| compound | case | method | remark | log₁₀ of the equilibrium fractional surface coverage of the undissociated molecule at 250 °C, reactions excluded |
|---|---|---|---|---|
| (0001) facet of hexagonal La₂O₃ bearing 10.0 hydroxyl (OH) groups per square nanometer | tricarbonyl(trimethylenemethane)ruthenium adsorbed on a full inhibitor layer of butanethiol (bound by BuSH + OH* → C4H9S* + H2O; 5.8 per nm²), 1.20 nm² supercell, gas pressure 10 Pa | transition-state theory on optB88-vdW//r²SCAN+rVV10 | not checked against measurements; the slab has a lower form; the surface has many forms, and lower ones may exist; with estimated vibrations | -9.9 |
| OH-terminated amorphous HfO₂ (6.7 OH nm⁻²) | HfCl4 adsorbed on a full inhibitor layer of butyl(dimethylamino)dimethylsilane (bound by SiMe2(nBu)(NMe2) + H* → SiC6H15* + C2H7N; 2.5 per nm²), less one molecule per cell,, 1.19 nm² supercell, gas pressure 10 Pa | transition-state theory on r²SCAN+rVV10 | not checked against measurements; one patch of a glass that a learned potential made; with estimated vibrations | 0.0 |
| SiOCH model surface of methylated a-SiO₂ (2.8 Si-CH₃/nm², 1.4 OH/nm²) | bis(N,N'-diisopropylacetamidinato)cobalt adsorbed, 1.45 nm² supercell, gas pressure 10 Pa | transition-state theory on HSE06-D3(BJ)//r²SCAN+rVV10 | not checked against measurements; one patch of a glass that a learned potential made; the slab may have a lower form | -5.4 |
| clean Ru(0001) surface | tricarbonyl(trimethylenemethane)ruthenium adsorbed on a full inhibitor layer of butanoic acid (bound by nPrCOOH → C4H7O2* + ½ H2; 6.3 per nm²), 1.57 nm² supercell, gas pressure 10 Pa | transition-state theory on r²SCAN+rVV10 | not checked against measurements; with estimated vibrations | -11.1 |
| clean Cu(111) surface | tricarbonyl(trimethylenemethane)ruthenium adsorbed on a full inhibitor layer of diethyl sulfide (bound by Et2S → C4H9S* + ½ H2; 2.7 per nm²), less one molecule per cell,, 1.48 nm² supercell, gas pressure 10 Pa | transition-state theory on r²SCAN+rVV10 | not checked against measurements; the inhibitors move aside, over an unknown barrier; with estimated vibrations | -5.4 |
| clean Mo(110) surface | Si(NCO)4 adsorbed on a full inhibitor layer of aniline (bound by aniline → C6H6N* + ½ H2; 2.6 per nm²), 1.54 nm² supercell, gas pressure 10 Pa | transition-state theory on optB88-vdW//r²SCAN+rVV10 | not checked against measurements; with estimated vibrations | -6.4 |
| bare TiN(100) slab | H2 adsorbed on a full inhibitor layer of N,N-dimethylaniline (bound by PhNMe2 → C8H10N* + ½ H2; 2.2 per nm²), 1.78 nm² supercell, gas pressure 10 Pa | transition-state theory on r²SCAN+rVV10 | this method missed its lab check on layers' densities and losses | -7.6 |
| clean W(110) surface | NH3 adsorbed on a full inhibitor layer of butanethiol (bound by BuSH → C4H9S* + ½ H2; 6.1 per nm²), 1.48 nm² supercell, gas pressure 10 Pa | transition-state theory on rev-vdW-DF2//r²SCAN+rVV10 | r2SCAN+rVV10 missed its lab check on layers' densities and losses; includes a rearrangement of the surface | -12.4 |
| amorphous MoO₃ surface bearing 4.1 OH groups per square nanometer, a model of the native oxide on Mo metal | HfCl4 adsorbed on a full inhibitor layer of ethanol (bound by EtOH + OH* → C2H5O* + H2O; 3.4 per nm²), less one molecule per cell,, 1.46 nm² supercell, gas pressure 10 Pa | transition-state theory on r²SCAN+rVV10 | not checked against measurements; one patch of a glass that a learned potential made; with estimated vibrations | 0.0 |
| clean Co(0001) surface | tricarbonyl(trimethylenemethane)ruthenium adsorbed on a full inhibitor layer of trimethoxy(propyl)silane (bound by Si(nPr)(OMe)3 → SiC6H15O3* + ½ H2; 1.4 per nm²), 1.47 nm² supercell, gas pressure 10 Pa | transition-state theory on r²SCAN+rVV10 | not checked against measurements; it binds more strongly between the inhibitors; with estimated vibrations | -9.3 |
| hydroxylated wz-ZnO(0001) slab with a bridging OH surface density of 5.6 nm⁻² | bis(ethylcyclopentadienyl)ruthenium adsorbed, 1.08 nm² supercell, gas pressure 10 Pa | transition-state theory on ωB97M-V//r²SCAN+rVV10 | not checked against measurements; the polar slab has an unscreened field | -3.0 |
| H-covered Si₀.₅Ge₀.₅(100)-(2×1) in which both atoms of every dimer carry one H each | B2H6 adsorbed, 1.22 nm² supercell, gas pressure 10 Pa | transition-state theory on r²SCAN+rVV10 | not checked against measurements; one random arrangement of the alloy | -8.8 |
| clean amorphous Al₂O₃ | HfCl4 adsorbed on a full inhibitor layer of aniline (bound by aniline → C6H6N* + H*; 2.7 per nm²), 1.11 nm² supercell, gas pressure 10 Pa | transition-state theory on optB88-vdW//r²SCAN+rVV10 | not checked against measurements; one patch of a glass that a learned potential made; with estimated vibrations | -2.0 |
| amorphous WO3 with 4.1 OH per nm² (a model of tungsten's native oxide) | H2O adsorbed on a full inhibitor layer of ethanol (bound by EtOH + OH* → C2H5O* + H2O; 3.4 per nm²), 1.46 nm² cell, gas at 10 Pa | transition-state theory on r²SCAN+rVV10 | this method missed its lab check on layers' densities and losses; one patch of a glass that a learned potential made | -6.8 |
| clean distorted cubic-phase TaN(100) | tetrakis(dimethylamido)hafnium adsorbed on a full inhibitor layer of 3-hexyne (bound by hexyne → C6H9* + ½ H2; 3.2 per nm²), less one molecule per cell,, 1.54 nm² supercell, gas pressure 10 Pa | transition-state theory on rev-vdW-DF2//r²SCAN+rVV10 | not checked against measurements; its electronic state is in doubt; the ideal slab's distortion is peculiar to this cell; with estimated vibrations | -7.7 |
| amorphous Si₃N₄ surface with 4.3 NH₂ nm⁻² and 4.3 NH nm⁻² | bis(ethylcyclopentadienyl)ruthenium adsorbed on a full inhibitor layer of (3-aminopropyl)triethoxysilane (bound by APTES → SiC9H22NO3* + H*; 1.7 per nm²), 1.16 nm² supercell, gas pressure 10 Pa | transition-state theory on HSE06-D3(BJ)//r²SCAN+rVV10 | not checked against measurements; one patch of a glass that a learned potential made; the reference layer relaxed to a lower form; the slab has a lower form; with estimated vibrations | -6.5 |
| hydroxylated rutile SnO₂(110), with 4.7 terminal OH and 4.7 bridging OH per nm² | HfCl4 adsorbed on a full inhibitor layer of (dimethylamino)trimethylsilane (bound by SiMe3(NMe2) + H* → SiC3H9* + C2H7N; 2.3 per nm²), 1.29 nm² supercell, gas pressure 10 Pa | transition-state theory on optB88-vdW//r²SCAN+rVV10 | not checked against measurements; sensitive to the slab's thickness; with estimated vibrations | -9.7 |